Calculations on NaMgInBr₆ [P3̄1c] with r²SCAN+SOC yield a r2SCAN gap with the coupling of 3.15 eV.